crystal, system, functional, remark, result
wurtzite GaN with Mg on 8.33% of the cation sites and Nb on 4.17% of the cation sites, "stress-free, one quasi-random Ga42Mg4Nb2N48 cell, uniform polarization reversal through the layered hexagonal structure", r²SCAN+rVV10, not checked against measurements, "barrier height for polarization switching 389.1 meV per formula unit; energy of the polarization-reversed state with respect to the starting state, for a fixed dopant arrangement 3.6 meV per formula unit; spontaneous polarisation along c, taken as half the switched charge 130.6 μC/cm²"
polar orthorhombic (Pca21) Hf0.5Zr0.5O2 with Mg on 3.12% of the cation sites and compensating vacancies on 1.56% of the O sites, "(001) film at -2% biaxial strain, one quasi-random Zr16Hf15MgO63 cell, uniform polarization reversal with the polar and spacer layers swapping roles", r2SCAN meta-GGA, not checked against measurements, "barrier height for polarization switching 62.0 meV per formula unit; energy of the polarization-reversed state with respect to the starting state, for a fixed dopant arrangement 24.4 meV per formula unit; spontaneous polarisation along c, taken as half the switched charge 54.9 μC/cm²"
polar o-Hf0.5Zr0.5O2 co-doped on the cation sublattice with La (6.25%) and Ta (6.25%), "0 GPa, one Hf14Zr14La2Ta2O64 quasirandom supercell, spatially uniform +P to −P switching, cross-plane oxygen motion through Pbcm", r²SCAN+rVV10, not checked against measurements, "barrier height for polarization switching 134.0 meV per formula unit; energy of the polarization-reversed state with respect to the starting state, for a fixed dopant arrangement 0.7 meV per formula unit; spontaneous polarisation along c, taken as half the switched charge 67.8 μC/cm²"
polar Pca2₁ phase of ZrO2 with 3.12 cat.% Ba and compensating vacancies on 1.56% of O sites, "(001)-oriented film at 0% epitaxial strain, biaxial, one Zr31BaO63 special quasirandom structure, uniform switching through the Pbcm phase, oxygen ions passing through the cation planes", DFT-LDA, not checked against measurements, "barrier height for polarization switching 129.3 meV per formula unit; energy of the polarization-reversed state with respect to the starting state, for a fixed dopant arrangement -0.1 meV per formula unit; spontaneous polarisation along c, taken as half the switched charge 63.2 μC/cm²"
"(Ca, Ge)-codoped w-GaN with Ca on 8.33% and Ge on 8.33% of cation sites", "unstressed, one Ga40Ca4Ge4N48 SQS, uniform polarity inversion across the flat-layer hexagonal state", HSE06 on r²SCAN+rVV10 geometries, not checked against measurements, barrier height for polarization switching 430.1 meV per formula unit
polar orthorhombic (Pca21) ZrO2 with Ge on 6.25% of the cation sites, "(111) film at -2% biaxial strain, one quasi-random Zr30Ge2O64 cell, lowest unconstrained path found for polarization reversal in 32 formula units", DFT (PBEsol), not checked against measurements; the path passes a structure below both polar states; its saddle is one of uniform reversal, barrier height for polarization switching 0.5 meV per formula unit
wurtzite GaN with B on 16.7% of the cation sites, "(0001) film at 0% biaxial strain, one quasi-random Ga40B8N48 cell, uniform polarization reversal through the layered hexagonal structure", r²SCAN+rVV10, not checked against measurements, "barrier height for polarization switching 416.0 meV per formula unit; energy of the polarization-reversed state with respect to the starting state, for a fixed dopant arrangement 4.1 meV per formula unit"
wz-AlN with a cation-site Sc concentration of 8.33%, "(0001) epitaxial film, +1% biaxial strain, alloy modeled by one Al44Sc4N48 SQS, polarization reversal of 48 formula units along the lowest path found without constraints", HSE06 on r²SCAN+rVV10 geometries, not checked against measurements, barrier height for polarization switching 77.2 meV per formula unit
polar orthorhombic (Pca21) Hf0.25Zr0.75O2 with Ce on 3.12% of the cation sites, "stress-free, one quasi-random Zr24Hf7CeO64 cell, lowest unconstrained path found for polarization reversal in 32 formula units", DFT-LDA, not checked against measurements; its saddle is one of uniform reversal, barrier height for polarization switching 35.9 meV per formula unit
polar orthorhombic (Pca21) ZrO2, "biaxial strain -2% in the (111) film plane, domain-wall-free switching through Pbcm with oxygen anions penetrating the cation planes", DFT (PBEsol), not checked against measurements, "barrier height for polarization switching 119.5 meV per formula unit; spontaneous polarisation along c, taken as half the switched charge 64.1 μC/cm²"
Pca2₁ HfO2 with 12.5% Ti on the cation sites, "stress-free, one Hf28Ti4O64 SQS, homogeneous ferroelectric reversal along the tetragonal-mediated path", DFT-LDA, not checked against measurements; the tetragonal structure is distorted, "barrier height for polarization switching 70.1 meV per formula unit; energy of the polarization-reversed state with respect to the starting state, for a fixed dopant arrangement 1.8 meV per formula unit; spontaneous polarisation along c, taken as half the switched charge 58.6 μC/cm²"
wz-AlN with a cation-site Sc concentration of 25%, "(0001) epitaxial film, -1% biaxial strain, alloy modeled by one Al36Sc12N48 SQS, polarization reversal of 48 formula units along the lowest path found without constraints", r2SCAN meta-GGA, not checked against measurements, barrier height for polarization switching 80.4 meV per formula unit
polar Pca2₁ phase of Hf0.5Zr0.5O2 with 3.12 cat.% Cd and compensating vacancies on 1.56% of O sites, "stress-free, one Zr16Hf15CdO63 SQS, homogeneous ferroelectric reversal along the tetragonal-mediated path", DFT-LDA, not checked against measurements, "barrier height for polarization switching 44.0 meV per formula unit; energy of the polarization-reversed state with respect to the starting state, for a fixed dopant arrangement 11.6 meV per formula unit; spontaneous polarisation along c, taken as half the switched charge 52.1 μC/cm²"
wz-GaN with a cation-site Gd concentration of 16.7%, "-3% biaxially strained (0001) film, disorder represented by a single Ga40Gd8N48 SQS, concerted polarization flip through the flat-layered hexagonal structure", DFT-LDA, not checked against measurements, "barrier height for polarization switching 548.4 meV per formula unit; energy of the polarization-reversed state with respect to the starting state, for a fixed dopant arrangement 5.8 meV per formula unit"
"Sn-doped, O-deficient polar orthorhombic Pca2_1 HfO2 with Sn on 6.25% of cation sites and uncompensated vacancies on 1.56% of O sites", "no applied stress, Hf30Sn2O63 quasirandom supercell (one configuration), homogeneous reversal via polar-spacer layer interchange", r2SCAN meta-GGA, not checked against measurements, "barrier height for polarization switching 53.7 meV per formula unit; energy of the polarization-reversed state with respect to the starting state, for a fixed dopant arrangement 18.2 meV per formula unit; spontaneous polarisation along c, taken as half the switched charge 48.1 μC/cm²"
wz-GaN with a cation-site Lu concentration of 8.33%, "+1% biaxially strained (0001) film, disorder represented by a single Ga44Lu4N48 SQS, concerted polarization flip through the flat-layered hexagonal structure", DFT-LDA, not checked against measurements, "barrier height for polarization switching 462.7 meV per formula unit; energy of the polarization-reversed state with respect to the starting state, for a fixed dopant arrangement 0.0 meV per formula unit; spontaneous polarisation along c, taken as half the switched charge 126.9 μC/cm²"